Simulation summary

Formula  Symmetry  System  Functional  Remark  Result
Ca2Pb4Se3S3  Pmmm  -  DFT (LDA)  doubtful  hole mass (harmonic mean over directions) 0.255 m_e
Ba2LuInO5  Cm  -  MGGAC  doubtful  hole mass (harmonic mean over directions) 3.980 m_e
Hf3S2Se2Te2  C2  sheet, 2 layers  mBEEF  -  hole mass (harmonic mean over directions) 0.214 m_e
HgGaTeI  P3m1  2D sheet, 2 layers  optB88-vdW  -  hole mass (harmonic mean over directions) 3.294 m_e
Pb2GeSe4  Ama2  -  DFT-PBEsol  -  hole mass (harmonic mean over directions) 0.510 m_e
GaAlAsSb  Pmc2_1  -  BEEF-vdW  doubtful: the gap is so narrow that the bands may be inverted  hole mass (harmonic mean over directions) 0.104 m_e
CsVCl6  F-43m  -  r²SCAN+SOC  doubtful  hole mass (harmonic mean over directions) 3.080 m_e
CsRbMgFeH6  P3m1  -  SG4  doubtful  hole mass (harmonic mean over directions) 8.746 m_e
LiCdHgGaTe4  I-4  -  TASK  -  hole mass (harmonic mean over directions) 0.317 m_e
Mg3CdHgSeTe4  P1  -  DFT-PBEsol  -  hole mass (harmonic mean over directions) 0.309 m_e; shear modulus (Hill average) 13.00 GPa; Young's modulus (Hill average) 35.21 GPa; highest zone-centre vibration of the computed cell 274.9 cm⁻¹; energy of mixing from Cd4HgSeTe4 and Mg4HgSeTe4 in the I-4 structure 1.006 meV/atom; Poisson's ratio (Hill average) 0.354
Ba2Ga2O5  C2/m  -  DFT-r2SCAN  doubtful  hole mass (harmonic mean over directions) 1.409 m_e
Pd3V2S8  P-3m1  -  r²SCAN+D3(BJ)  -  hole mass (harmonic mean over directions) 1.105 m_e